HfTiSi2 (P21/m), +2% uniaxial strain along [010], other dimensions held / LDA / mean NN distance 2.524 Å / minimum first-shell distance around Hf 2.621 Å / distance from Hf to its farthest first-shell neighbor 2.797 Å